* HfNbSe4 (R-3m), at 6 GPa: PET-MAD-S 1.6 (machine-learned potential) V/N 19.8 A^3/atom
* rock-salt SnTe, external pressure of 2 GPa: mBJ (remark: doubtful: the gap is so narrow that the bands may be crossed or inverted) calculated lowest direct bandgap 0.111 eV [experiment: SnTe (NaCl type, Fm-3m) at ambient pressure: band gap = 0.18 eV (300 K)]
* GaTi6BSb (P-6), external pressure of 12 GPa: DFT (r2SCAN) V/N 14.8 A^3/atom
* MgZnSn2O6 (R3): DFT (PBE) calculated band gap Eg 1.92 eV
* ScLaO3 (P-3m1), lattice parameters set to LaYO3 values: AM05 hole eff. mass (directional harmonic avg.) 3.511 m0
* Na2LuAgI6 (Fm-3m): DFT (PBEsol) wavenumber of the lowest-lying optical phonon at the Brillouin zone centre (negative if imaginary) -71.78 cm⁻¹
* VO2 (Fm-3m): DFT (PBE) electronic density of states near the Fermi level (within about 0.2 eV) 0.622 states/eV per atom, Fermi-surface average of vF 1.497 10⁵ m/s, degree of spin polarisation around EF 100 %, largest local magnetic moment (spin contribution) 1.013 μ_B
* PdCo (P6_3/mmc): DFT-LDA V/N 12.4 A^3/atom